Calculated properties

[LDA+SOC] C15 TiCo2, substitutional In impurity at the Ti site (InTi), 1-in-8 replacement: density of states within about 0.4 eV of the Fermi energy = 1.433 states/eV per atom
[BEEF-vdW] ordered In0.8Al0.2P0.6Sb0.4(1 0 0) (I-4m2), slab thickness = 8.6 Å: ionization potential (IP) = 4.94 eV
[r2SCAN] CuAlGe (F-43m), neutral antisite Cu on the Ge sublattice (CuGe), 24-atom cell, μi = μi(pure element): formation energy = 0.12 eV
[HSE06] Na3Sr3Sb2Bi(10-10) (P-62m), slab thickness = 14.2 Å: calculated Eg (direct) = 0.832 eV
[PBEsol] NbVN2(1 0 0) (Imm2), slab thickness = 8.5 Å: density of states within about 0.2 eV of the Fermi energy = 0.368 states/eV per atom, spin polarization near EF = 13.00 %
[HSE06+D3(BJ)] WSeTe (C2/m): calculated Eg = 0.00 eV
[r2SCAN] Au5Cu (P-62m), substitutional Ag impurity at the Au site (AgAu) (next to 9 Au and 3 Cu), 1-in-30 replacement: density of states within about 0.4 eV of the Fermi energy = 0.310 states/eV per atom
[r2SCAN] Si2Te3 (P-31m): density of states within about 0.2 eV of the Fermi energy = 0.352 states/eV per atom
[r2SCAN] Mg6ZnAl (P-6m2), neutral vacancy on the Zn sublattice (VZn), 48-atom supercell: density of states within about 0.4 eV of the Fermi energy = 0.346 states/eV per atom
[MACE-MPA-0 (machine-learned potential)] ordered Sr0.25Ca0.75Ag (P4/mmm): incompressibility = 29 GPa
[rev-vdW-DF2] NbRh (Pmma), substitutional Cu impurity at the Rh site (CuRh) (site 1 of 2), 1-in-12 replacement: density of states within about 0.4 eV of the Fermi energy = 0.877 states/eV per atom
[LDA] La4SnAsS2 (P2/m), substitutional Si impurity at the As site (SiAs), 1-in-4 replacement: density of states within about 0.4 eV of the Fermi energy = 0.334 states/eV per atom
[HSE06] V4W3Mn(1 1 0) (P4/mmm), slab thickness = 6.4 Å: calculated Eg = 0.00 eV
[HSE06] LaCuAuGe2(1 0 0) (I-4m2), slab thickness = 8.5 Å (remark: doubtful: it includes the strain energy of another functional's geometry): surface energy = 1.28 J/m^2
[HSE06] Co3Pd(1 0 0) (I4/mmm), slab thickness = 5.4 Å (remark: doubtful: the run may have ended in a false, metastable or unconverged electronic or spin state): net spin moment = 1.59 μB/atom
[r2SCAN+D4] ordered In0.75Ga0.25Se0.75S0.25 (Pmc21): enthalpy of formation = -0.68 eV/atom